Simulation summary

compound; symmetry; functional; result
Ir4Ga; I4/mmm; DFT (PBEsol); "density ρ 19.92 g/cm3; energy above the convex hull of competing phases 68 meV/atom; electronic DOS g(E_F) 0.67 per eV per atom"
SrCaNCl; Imma; r2SCAN+rVV10; incompressibility 64 GPa
Ba₄AsTe₂Br; I4/mmm; r2SCAN+rVV10; incompressibility 31 GPa
Ba₂TaMoO₆; Fm3̄m; r2SCAN+U; "density ρ 7.71 g/cm3; energy above the convex hull of competing phases -72 meV/atom"
HgMoTe₂; P6̄m2; optB86b-vdW; formation energy per atom -0.18 eV/atom
ThSb₃N; P2₁/m; r2SCAN+rVV10; incompressibility 68 GPa
Sr₂GdOsO₆; C2/m; DFT (r2SCAN); "density ρ 7.28 g/cm3; energy above the convex hull of competing phases 6 meV/atom; cohesive energy (E_coh) 5.97 eV/atom"
Rh₆Sn₅B₂; P6̄2m; DFT (r2SCAN); formation energy per atom -0.47 eV/atom
CdZn2BeTe4; I-4; G0W0 with spin-orbit coupling; calculated electronic band gap 2.51 eV
Li₂TiN₂; I4₁/acd; DFT (r2SCAN); "rigidity modulus 50 GPa; E 124 GPa"
TiMoTe; I4/mmm; DFT (r2SCAN); "density ρ 7.66 g/cm3; energy above the convex hull of competing phases 312 meV/atom; cohesive energy (E_coh) 4.44 eV/atom; electronic DOS g(E_F) 0.60 per eV per atom"
MoSeS; Pmma; DFT (r2SCAN); "density ρ 5.62 g/cm3; energy above the convex hull of competing phases 1 meV/atom; cohesive energy (E_coh) 4.57 eV/atom"